DFT results

boron diffusion along the (11$\bar{2}$2)[1$\bar{1}$00] symmetric tilt grain boundary in hexagonal close-packed ruthenium was studied in RPBE (remark: the same calculation in r2SCAN missed its lab check), where its activation energy including any defect formation (along [1-100]) equals 2.75 eV, its activation energy including any defect formation (along [11-2-3]) equals 2.11 eV, its activation energy in the easiest direction minus the bulk's equals 0.44 eV and its activation energy in the easiest direction minus the bulk's, plus the segregation energy equals -0.97 eV.
intergranular diffusion of silver along the Σ5(310)[001] symmetrical tilt boundary of bcc molybdenum was studied in RPBE (remark: the same calculation in r2SCAN missed its lab check), where its activation energy including any defect formation (along [001]) equals 2.32 eV, its activation energy including any defect formation (along [1-30]) equals 2.62 eV, its activation energy in the easiest direction minus the bulk's equals -1.21 eV and its activation energy in the easiest direction minus the bulk's, plus the segregation energy equals -1.90 eV.
Within PBEsol, Ti diffusion in bulk fcc Ir (remark: the same calculation in r2SCAN missed its lab check) is found to have an activation energy including any defect formation of 4.80 eV.